Calculated properties

Na2SiS3 [Cmc2_1, No. 36] by HSE06 hybrid DFT => theoretical energy band gap 4.19 eV
K15Al17Se32 [P1], neutral Al vacancy by r2SCAN meta-GGA => change in net spin moment caused by a single vacancy 0.00 μB
Sc2MoAl3 [R-3m, No. 166], (21-31) face by r2SCAN meta-GGA => surface energy γ 1.76 J/m²
Ta8SiBSb4H2 [I422, No. 97] by r2SCAN meta-GGA => total magnetic moment per atom 0.00 μB per atom
Ba8Hf6O19 [P4/nmm, No. 129] by r2SCAN meta-GGA => elongation of the equilibrium crystal shape 1, flatness of the minimum-surface-energy crystal shape 3.98, area fraction of the dominant facet family in the Wulff shape 67 %, average surface energy γ_avg of the Wulff particle 0.53 J/m², E_form (5 nm NP) -3.383 eV atom⁻¹, sphericity Ψ of the equilibrium particle shape 0.64
Zr2SnO5 [Pca2_1, No. 29] by HSE06 hybrid DFT => V/N 12.9 Å^3/atom
Zr28Ti8CoIn8Pb8C20Bi3 [Cm, No. 8] by r2SCAN meta-GGA => mass density 7.74 g/cm3, ΔE vs. competing phases 69 meV per atom, E_coh 6.02 eV atom⁻¹, density of states at the Fermi level 0.33 per eV per atom
CaAl4 [I4/mmm, No. 139] by r2SCAN meta-GGA => E_form -0.22 eV atom⁻¹
Na2CrO4 [Fddd, No. 70], ion: H, by: interstitial, directions: 1 by r2SCAN (on a learned potential's structures, which DFT didn't relax again where its forces were small, with any size correction from that potential's own relaxations) => interstitial H migration barrier along the lowest-energy path 0.41 eV
LiRh4In5 [C2/m, No. 12], (1 0 0) face by r2SCAN+rVV10 => electron work function 3.77 eV
ordered Cd0.5Zn0.5GeN2 [Pc, No. 7] by HSE06+D3 => E_form -0.20 eV atom⁻¹
CaB2O4 [Pbcn] by r2SCAN+rVV10 => mass density 2.76 g/cm3, ΔE vs. competing phases 26 meV per atom, E_coh 6.69 eV atom⁻¹; vs observed: density 2.7 g/cm³ (orthorhombic)
In2Te2S [Imm2, No. 44] by HSE06 hybrid DFT => theoretical smallest direct gap 1.82 eV
YAuGe [P63mc], (0001) surface by r2SCAN meta-GGA => surface energy γ 1.39 J/m²
Sc3V7C8 [I4/m, No. 87], (1 0 1) face by r2SCAN meta-GGA => electron work function 3.18 eV
TaO2 [I4_1/a, No. 88], (0 0 1) face by r2SCAN meta-GGA => surface energy γ 1.27 J/m²
NdMgAlGeTe2 [R-3m, No. 166], (0001) face by r2SCAN meta-GGA (remark: 4f levels left out) => valence band maximum below the vacuum level 5.57 eV
Gd6Y6Mg3Al10Si6O48 [R-3, No. 148] by HSE06 hybrid DFT => theoretical energy band gap 5.56 eV
moissanite-6H (SiC) by r2SCAN+rVV10 => mass density 3.23 g/cm3, ΔE vs. competing phases -324 meV per atom, E_coh 6.59 eV atom⁻¹; vs observed: density 3.22 g/cm³ (6H, ceramic, 298 K, hot-pressed SiC-N grade, minor sintering additives, about 0.6 wt% O), cohesive energy 6.34 eV per atom (6H)
GdHg11PSe4S7 [Pc, No. 7], (1 1 -1) face by r2SCAN+rVV10 => surface energy γ 0.37 J/m²
TlGeSbO6 [P312, No. 149] by r2SCAN meta-GGA => total magnetic moment per atom 0.00 μB per atom
LaIr2Si2 [I4/mmm], (103) surface by r2SCAN+rVV10 => surface energy γ 1.84 J/m²
GaOF [Pmmn] by G0W0 from r2SCAN => theoretical E_g^G₀W₀ 5.76 eV
Zr2InN MAX phase, (10-10) face by r2SCAN meta-GGA (remark: on (10−10), next to Zr) => activation barrier E_a for H2(ads) dissociation calculated with the r2SCAN functional 0.23 eV, H2 dissociation TS energy (r2SCAN) 0.00 eV, dissociative chemisorption energy of H2 with fragments on neighbouring sites at the r²SCAN level -1.33 eV